Calculated properties

| formula | space group | system | functional | result |
|---|---|---|---|---|
| C<sub>10</sub>H<sub>10</sub>Cl<sub>2</sub>CdN<sub>6</sub>O<sub>2</sub> | P-1 | +2.4% biaxial strain in (001), no Poisson relaxation | HSE06+D3 | average distance from each atom to its closest neighbor 1.280 Å; minimum first-shell distance around H 1.008 Å; first-shell H bond distance (max.) 1.084 Å |
| Ir<sub>5</sub>Ni<sub>7</sub> | P3m1 | - | PBEsol | E<sub>f</sub> 0.1 eV per atom |